Computed values

## cubic indium mononitride, +2.4% uniaxial strain along [111]
GFN1-xTB (tight binding) results
ΔE vs. the undeformed cell: 2.739 meV per atom
uniaxial normal stress (compression negative): 2.238 GPa

## trigonal ZnMg$_{5}$S$_{2}$Te$_{4}$ (P3m1), +2.4% biaxial strain in the (0001) plane, other dimensions held
PET-MAD-S 1.6 (machine-learned potential) results
ΔE vs. the undeformed cell: 9.667 meV per atom
mean in-plane stress (negative in compression): 2.123 GPa